Simulation summary

According to DFT-PBE, MoRu(11-20) (P-6m2) (film 6.9 angstroms in thickness) has a density of states within about 0.2 eV of the Fermi level of 1.261 states/eV per atom.